Simulation summary

When tetragonal In$_4$SbAsP$_2$ (P-42m) is calculated with PET-OMAD-S (machine-learned potential), the longitudinal wave velocity of the polycrystalline aggregate is 4.090 km/s, the polycrystalline shear wave velocity is 2.202 km/s and the θ$_D$ from elastic constants is 240.3 K.